Simulation summary

wurtzite aluminum nitride, H_i–Hf_Al, charge -1, spin 1/2, about C1 symmetry, nucleus: N with 4 Al at 1.86 to 1.91 Å, 3.62 Å from the atom with the most spin / PBEsol on HSE06 geometries / ¹⁴N isotropic hyperfine coupling constant: 28.9 MHz / dipolar hyperfine coupling T of ¹⁴N (A∥ = A_iso + 2T): 1.44 MHz / ¹⁴N nuclear quadrupole coupling constant: -0.15 MHz / local spin population from Voronoi analysis: 0.046 electrons
wurtzite gallium(III) nitride, Ca_Ga–As_N, charge 0, spin 1/2, about C3v symmetry, nucleus: N with 4 Ga at 1.94 to 1.97 Å, 3.18 Å from the atom with the most spin, mean of 3 alike / r²SCAN on HSE06 geometries (remark: in a test radical the isotropic part was over 25% off the all-electron value) / ¹⁴N isotropic hyperfine coupling constant: 9.27 MHz / dipolar hyperfine coupling T of ¹⁴N (A∥ = A_iso + 2T): 3.37 MHz